BaPd(SeO3)2 in C2/c by r2SCAN+rVV10 → density ρ 4.93 g/cm3, ΔE vs. competing phases 15 meV per atom, cohesive energy per atom 4.34 eV/atom
ScNi5 in P6/mmm by r²SCAN → site magnetic moment (max.) 0.52 μB, magnetization 0.30 T, Fermi-level spin polarization magnitude 50 %, energy of the lowest non-ferromagnetic order relative to the ferromagnetic state 26 meV per magnetic atom
NiNa₅S₄ in I4̄2m by HSE → calculated smallest direct gap 1.80 eV
NpLaK₂O₆ in I4/m by HSE → calculated smallest direct gap 3.15 eV
ReCu₃Ba₄O₁₂ in P3m1 by r²SCAN → total magnetic moment per atom 0.1 μ_B/atom
InSb₂Se₃ in P3̄m1 by the learned potential PET-MAD, at its own relaxed structure and not DFT's → equilibrium volume predicted by a machine-learned interatomic potential 30.35 Å3/atom, MLIP formation energy (MLIP-relaxed structures) -0.375 eV/atom, energy relative to competing phases from a machine-learning potential at its own optimized geometries 32 meV per atom
copper antimony disulfide in Pnma by DD-RSH-CAM with spin-orbit coupling → calculated band-gap energy 1.8 eV [experimental value: band gap 1.5 eV]
VCrCa₂O₆ in P2₁ by r2SCAN+U → E_f -2.9 eV/atom
Sn₃Bi₂Br₆ in R3̄m by vdW-DF-cx → calculated band-gap energy 0.0 eV
SnPtI₆ in R3 by r2SCAN+rVV10 → total magnetic moment per atom 0.0 μ_B/atom
AuNa₄Cs in I4/mcm by r²SCAN → E_f -0.1 eV/atom
Ir₄BaGe₄ in I4/m by r²SCAN → total magnetic moment per atom 0.0 μ_B/atom
lead chloride iodide in P4/nmm, gap: HSE06, wavelength: 589, thickness: 500 by r2SCAN+rVV10 → calculated Kane energy EP of the lowest direct interband transition 0.00 eV
Rh₁₂Fe₃Ce in R3̄m by r²SCAN → E_f -0.2 eV/atom
Pb₂CdRh₃La₃ in Amm2 by r²SCAN → density ρ 9.72 g/cm3, ΔE vs. competing phases 20 meV per atom, cohesive energy per atom 4.58 eV/atom, DOS at the Fermi level 0.65 per eV per atom
Ga₄SeS₅ in P1 by r2SCAN+rVV10 → E_f -0.8 eV/atom
BaSb in P6₃/mmc by r2SCAN+rVV10 → density ρ 5.05 g/cm3, ΔE vs. competing phases 22 meV per atom, cohesive energy per atom 3.71 eV/atom
AuPtOs₄Ta₂ in I4/mmm by GGA-PBE → total magnetic moment per atom 0.0 μ_B/atom
Th₂K₅F₁₃ in C2/m by r²SCAN → total magnetic moment per atom 0.0 μ_B/atom
ZnCa₂N₂ in I4/mmm by an optimally tuned hybrid (PBE-based) → optimally tuned αSR 16.2 %, spread Ω of the Wannier function used in the optimal tuning 1.94 Å²
RbSbO₃ in Cmmm by r2SCAN+rVV10 → calculated band-gap energy 0.7 eV
Be₄PO₂N₃ in Cmc2₁ by r²SCAN → E_f -1.9 eV/atom
strontium cobaltite in I4/mmm by r2SCAN+U → density ρ 5.70 g/cm3, ΔE vs. competing phases 62 meV per atom, DOS at the Fermi level 0.21 per eV per atom [experimental value: SrCoO3 (perovskite, Pm-3m): density 5.605 g/cm³ (from unit-cell volume)]
V₂NaKN₄ in P4/nmm by r2SCAN+rVV10 → calculated smallest direct gap 0.08 eV